Within DFT (r2SCAN), an N vacancy with added H near the interface of pseudomorphic Al0.25Ga0.75N on GaN(0001) (1.0 Å into the Al0.25Ga0.75N from interface 1, the Ga face, (0001), of GaN against Al0.25Ga0.75N) (remark: one site in one model; not checked against measurements) is found to have an energy required to remove the H atom to a free neutral atom at fixed defect charge +1 of 1.34 eV, an energy required to remove the H atom to a free neutral atom at fixed defect charge 0 of 2.24 eV and a binding energy with respect to free atomic hydrogen for a Fermi level at the GaN conduction-band edge (positive means favourable) of 2.13 eV.

A C atom (bonded to O and 2 C, and to O of the surface) of intact adsorbed hexafluoroacetylacetone (enol) on hydroxyl-covered monoclinic HfO2(001) with a bridging OH density of 7.6 × 10¹⁴ cm⁻² (coverage 0.95 per nm²) was studied in PBEsol ΔSCF on r2SCAN+rVV10 geometries (remark: not checked against measurements; at best metastable, as a reacted form is lower), where its C 1s core-electron binding energy (CEBE) shift relative to C attached to O and 2 C in hexafluoroacetylacetone vapor, with heavy neighbors 1.23, 1.43 and 1.54 Å away equals -0.36 eV.

A complex of a N-on-O substitution and the Li interstitial in quartz (SiO2) [P3_221, trigonal] (charge +1, spin 1/2, about C1 symmetry, nucleus: Li with 3 O at 1.94 to 1.98 Å, 1 N at 2.00 Å and 2 Si at 2.58 Å, part of the defect, 2.0 Å from the atom with the most spin) was studied in r2SCAN on HSE06 geometries, where its isotropic hyperfine constant a(⁷Li) equals -3.81 MHz, its axial component b of the ⁷Li hyperfine tensor (A∥ = A_iso + 2b) equals 2.54 MHz, its e²qQ/h for ⁷Li equals -0.10 MHz and its net spin within the atom's Voronoi cell equals 0.001 electrons.

Within LAK on r2SCAN geometries, a Zn atom (bonded to 4 O; 2.71 Å from the defect) at an O vacancy holding one H (charge -1; as H on metal; the missing O was bonded to 2 In and 2 Zn; nearest metals Zn at 1.9 Å, In at 2.1 Å, In at 2.3 Å, Zn at 2.7 Å and Zn at 3.2 Å) in non-crystalline In-Zn oxide of metal composition In:Zn = 1:2 (remark: such values missed their lab check; a learned potential made the glass; it may ionize in a larger cell; metals trap two of the electrons, and in HSE06 such forms are almost never as stable as charge +1) is found to have a ⁶⁷Zn NMR quadrupolar coupling parameter C_Q of 25.7 MHz.

Within DFT (r2SCAN), a Zn atom (bonded to 5 O; 2.89 Å from the defect) at interstitial H (charge -1; as a hydroxyl; nearest metals Zn at 2.3 Å, In at 2.6 Å, In at 2.6 Å, Zn at 2.9 Å and In at 3.0 Å) in amorphous oxide with a metal composition of In:Ga:Zn = 4:1:1 (remark: such values missed their lab check; a learned potential made the glass; it may ionize in a larger cell; metals trap two of the electrons, and in HSE06 such forms are almost never as stable as charge +1) is found to have a ⁶⁷Zn NMR quadrupolar coupling parameter C_Q of 11.8 MHz and an asymmetry ηQ of the quadrupole coupling tensor of 0.77.

A free-standing 0.73 nm thick (110) film of Ni [Fm-3m] (6 atomic layers) was studied in DFT (PBEsol), where its relaxed interlayer distance between layers 1 and 2 from the top equals 1.104 angstrom, its relaxed interlayer distance between layers 2 and 3 from the top equals 1.247 angstrom and its relaxed interlayer distance between layers 3 and 4 from the top equals 1.223 angstrom.

P63mc 4H-SiC with 6.25% Mn occupancy of the C sublattice (3.0×10²¹ cm⁻³) (periodic array of neutral dopants, site beside 4 Si (hexagonal), at the undoped r2SCAN lattice, site symmetry m, no spin-orbit coupling) was studied in DFT (r2SCAN) (remark: not checked against measurements; another form is close in energy, and other methods may prefer it), where its calculated mean energy of the minority-spin Mn d level in the gap (above the valence band edge) equals 1.03 eV, its calculated bottom of the minority-spin Mn d level in the gap (above the valence band edge) equals -0.29 eV, its calculated top of the minority-spin Mn d level in the gap (above the valence band edge) equals 1.94 eV, its filling of the minority-spin Mn d level in the gap equals 100 % and its share on Mn of the minority-spin Mn d level in the gap equals 63 %.

Within DFT (r2SCAN), an O atom (bonded to 4 Zn; 3.08 Å from the defect) at interstitial H (charge -1; as H on metal; nearest metals Zn at 1.6 Å, Ga at 2.2 Å, Ga at 2.6 Å, Ga at 3.0 Å and Zn at 3.1 Å) in amorphous oxide with a metal composition of In:Ga:Zn = 1:1:4 (remark: such values missed their lab check; a learned potential made the glass; usually not the lowest form at this charge; includes a lasting rearrangement of the glass) is found to have a NQCC C_Q for ¹⁷O of -2.37 MHz and an asymmetry ηQ of the quadrupole coupling tensor of 0.55.